Calculated properties

PBEsol gives ordered CdS0.25Se0.5Te0.25 in #156 a frequency of the lowest Γ-point optical mode (negative values denote imaginary frequencies) of 23.79 cm-1, an average κ_L at 300 K of 4.054 W/mK, a lattice thermal conductivity κ_⊥ (normal to c) at 300 K of 4.303 W/mK and a Tr(κ_L)/3 at 300 K with zero isotopic mass variance of 4.113 W/mK.